Re on Zr's site in amorphous Ni50Zr50, mean over sites | r2SCAN (remark: not checked against measurements; a learned potential made the glass; only 1 site gave a value; sites were chosen for an easy hop of the host's atom) | activation barrier for a jump into an adjacent vacant Zr site 1.04 eV